RuCoCu₂Al₅ [Imm2], (010) facet, 12.3 Å thick film by DFT-PBEsol => average distance from each atom to its closest neighbor 2.432 Å, z_max − z_min of the slab's atomic positions 10.74 Å, minimum interatomic distance 2.381 Å
HfAuAg [P4/mmm], (110) facet, 7.5 Å thick film by DFT-r2SCAN => average distance from each atom to its closest neighbor 2.879 Å, z_max − z_min of the slab's atomic positions 5.050 Å, minimum interatomic distance 2.851 Å
V₃Mo [Immm], (010) facet, 12.8 Å thick film by DFT-r2SCAN => average distance from each atom to its closest neighbor 2.542 Å, z_max − z_min of the slab's atomic positions 10.67 Å, minimum interatomic distance 2.502 Å
ordered Mg₀.₅Zn₀.₅O, slab cut parallel to the (001) plane, parent-cubic {110} orientation, thickness of about 12 Å, with replacement of the outermost zinc by copper by DFT-PBEsol => average distance from each atom to its closest neighbor 2.054 Å, z_max − z_min of the atomic positions 10.26 Å, nearest-neighbor distance between a substituted site and the rest of the film 2.031 Å
Au₄Sn₂Bi₃ [C2/m], (010) facet, 4.2 Å thick film by DFT-r2SCAN => average distance from each atom to its closest neighbor 2.776 Å, z_max − z_min of the slab's atomic positions 3.317 Å, minimum interatomic distance 2.730 Å
Pb₄SnSe₂Te₃ [Imm2], (010) facet, 6.3 Å thick film by DFT-HSE06 => average distance from each atom to its closest neighbor 2.892 Å, z_max − z_min of the slab's atomic positions 3.732 Å, minimum interatomic distance 2.683 Å
Ta₃Mo₄ [R3̄m], (0001) facet, 13.0 Å thick film by DFT-r2SCAN => average distance from each atom to its closest neighbor 2.675 Å, z_max − z_min of the slab's atomic positions 11.62 Å, minimum interatomic distance 2.559 Å
AuInBi [P6₃mc], (112̄0) facet, 9.0 Å thick film by DFT-r2SCAN => average distance from each atom to its closest neighbor 2.808 Å, z_max − z_min of the slab's atomic positions 5.832 Å, minimum interatomic distance 2.781 Å
Ti₂AlO₅ [Cmcm], (001) facet, 14.5 Å thick film by DFT-r2SCAN => average distance from each atom to its closest neighbor 1.857 Å, z_max − z_min of the slab's atomic positions 12.44 Å, minimum interatomic distance 1.719 Å
Co₂PtNi₃Al₆, slab cut parallel to the (100) plane, thickness ≈ 12 Å, indexed as {102} in the underlying tetragonal cell, Cu substituted for the outermost Co by DFT-PBEsol => average distance from each atom to its closest neighbor 2.463 Å, z_max − z_min of the atomic positions 10.64 Å, nearest-neighbor distance between a substituted site and the rest of the film 2.557 Å
Ta₂AlO₆ [P4₂/mnm], (001) facet, 17.9 Å thick film by DFT-r2SCAN => average distance from each atom to its closest neighbor 1.876 Å, z_max − z_min of the slab's atomic positions 16.90 Å, minimum interatomic distance 1.769 Å
TaNbWMo [P4mm], (110) facet, 9.0 Å thick film by DFT-r2SCAN => average distance from each atom to its closest neighbor 2.730 Å, z_max − z_min of the slab's atomic positions 6.776 Å, minimum interatomic distance 2.719 Å
ZrTa₃Ga₂ [Fmm2], (110) facet, 6.7 Å thick film by DFT-r2SCAN => average distance from each atom to its closest neighbor 2.686 Å, z_max − z_min of the slab's atomic positions 5.016 Å, minimum interatomic distance 2.606 Å
Ba₂Au₅Ga [I4mm], (100) facet, 16.3 Å thick film by DFT-r2SCAN => average distance from each atom to its closest neighbor 2.775 Å, z_max − z_min of the slab's atomic positions 16.19 Å, minimum interatomic distance 2.515 Å
WIr2Ga [P4/mmm], (110) surface, 8.0 Å film by DFT-r2SCAN => average distance from each atom to its closest neighbor 2.571 Å, z_max − z_min of the slab's atomic positions 6.857 Å, minimum interatomic distance 2.491 Å
MgRh₃In₂ [Cmmm], (010) facet, 20.1 Å thick film by DFT-r2SCAN => average distance from each atom to its closest neighbor 2.717 Å, z_max − z_min of the slab's atomic positions 18.31 Å, minimum interatomic distance 2.654 Å
YScRhPt [P4mm], (110) surface, 7.0 Å film by DFT-r2SCAN => average distance from each atom to its closest neighbor 2.754 Å, z_max − z_min of the slab's atomic positions 5.043 Å, minimum interatomic distance 2.613 Å
Hf₃Se₂ [I4/mmm], 2D form, 1 ML by r2SCAN+D3(BJ) => average distance from each atom to its closest neighbor 2.749 Å, z_max − z_min of the atomic positions 5.730 Å, unit-cell parameter a 3.533 Å
CaO [P6₃/mmc], (112̄0) facet, 9.9 Å thick film by DFT-HSE06 => average distance from each atom to its closest neighbor 2.244 Å, z_max − z_min of the slab's atomic positions 7.866 Å, minimum interatomic distance 2.202 Å
V3Rh7, (100) film, about 13 Å thick ({110} on the underlying cubic axes), with Au for the outermost Rh by DFT-PBEsol => average distance from each atom to its closest neighbor 2.523 Å, z_max − z_min of the atomic positions 12.18 Å, nearest-neighbor distance between a substituted site and the rest of the film 2.660 Å
Sc₄RuPd₃ [P4/mmm], (110) facet, 9.1 Å thick film by DFT-r2SCAN => average distance from each atom to its closest neighbor 2.714 Å, z_max − z_min of the slab's atomic positions 6.971 Å, minimum interatomic distance 2.615 Å
TaPd₂Cu [P4/mmm], (110) facet, 6.0 Å thick film by DFT-r2SCAN => average distance from each atom to its closest neighbor 2.654 Å, z_max − z_min of the slab's atomic positions 4.003 Å, minimum interatomic distance 2.594 Å
GaAl₃As₂Sb₂ [P3m1], (112̄0) facet, 6.3 Å thick film by DFT-HSE06 => average distance from each atom to its closest neighbor 2.492 Å, z_max − z_min of the slab's atomic positions 4.865 Å, minimum interatomic distance 2.411 Å
Sc₄IrCu₂Al [R3̄m], (101̄0) facet, 6.6 Å thick film by DFT-r2SCAN => average distance from each atom to its closest neighbor 2.651 Å, z_max − z_min of the slab's atomic positions 5.390 Å, minimum interatomic distance 2.488 Å